| crystal | symmetry | system | functional | remark | result |
|---|---|---|---|---|---|
| CrI₃ (chromic iodide) | No. 148 | isolated sheet, 1L nanosheet | r2SCAN+rVV10 | - | largest single-site spin moment (m_max) 3.167 μB; orbital magnetic moment μL of the most magnetic species 0.058 μB |
| (100)-oriented Zr₂TiGa₂ surface | No. 127 | film thickness 10.5 Å | r2SCAN+D3(BJ)-ATM | - | N(E) within ~0.2 eV of EF 0.609 states/eV per atom; spin polarisation of the electronic states near the Fermi level 15.02 %; largest single-site spin moment (m_max) 1.267 μB |
| RbMgCl₃ (rubidium magnesium trichloride) | No. 194 | point defect V_Mg⁰, 40-atom supercell | DFT (r2SCAN) | - | average nearest-neighbor outward relaxation at the defect site 0.077 Å; largest displacement magnitude among host-lattice atoms 0.148 Å |
| V₃PdCu | No. 107 | point defect Vac_Cu⁰, 25-atom host supercell, chemical potentials taken from the elemental phases | DFT (PBEsol) | - | ΔEf 1.28 eV |
| (100)-oriented Ru₅Ir₄ surface | No. 139 | film thickness 4.0 Å | DFT (r2SCAN) | - | N(E) within ~0.2 eV of EF 1.109 states/eV per atom |
| MnFe₅Co₆ | No. 71 | point defect Bᵢ⁰, 24-atom supercell | r2SCAN+rVV10 | - | N(E) within ~0.4 eV of EF 0.368 states/eV per atom; spin polarisation of the electronic states near the Fermi level -21.12 %; total spin magnetic moment of the cell 56.14 μB; largest single-site spin moment (m_max) 3.140 μB |
| Cs2AgAs | Cmcm | neutral Cu interstitial, 32-atom cell | DFT (PBEsol) | - | calculated largest spacing between adjacent energy levels near the Fermi level 0.225 eV; calculated energy separation between the highest filled and lowest empty states 0.000 eV |
| Ta₂NbB₆ | No. 162 | point defect Zr_Ta, substituted fraction x = 1/6 | MACE-MPA-0 (machine-learned potential) | - | energy of substitution -1.33 eV |
| (001)-oriented ScAgSe₂ surface | No. 19 | film thickness 13.1 Å | DFT (r2SCAN) | - | surface energy 0.47 J/m² |
| Ta4WCr | P4/mmm | (110) surface, 6.7 Å film | hybrid DFT (HSE06) | doubtful: it includes the strain energy of another functional's geometry | surface energy 2.96 J/m² |
| La₇RuPt₄ | No. 8 | point defect Au_Pt (site 4 of 4), substituted fraction x = 1/12 | hybrid DFT (HSE06) | doubtful: it includes the strain energy of another functional's geometry | energy of substitution 1.09 eV |
| ordered ScCu₂Al₀.₅Ga₂.₅ | No. 65 | - | mBEEF | doubtful: it includes the strain energy of another functional's geometry | alloy formation enthalpy from the P6/mmm parent compounds ScCu₂Al₃ and ScCu₂Ga₃ -8.012 meV/atom |
| Pd₅S₂ | No. 15 | - | hybrid DFT (HSE06) | - | calculated energy gap 0.00 eV |
| GdPdAl | - | (10-10) film, about 12 Å thick, with Sc for the outermost Gd | DFT (r2SCAN) | - | calculated energy gap 0.00 eV |
| TeAsCl | No. 186 | isolated sheet, 5 ML | HISS | doubtful | E_vac − EF 8.11 eV |
| (110)-oriented VMnFeCo surface | No. 216 | film thickness 8.0 Å | DFT (r2SCAN) | doubtful | surface energy 2.48 J/m² |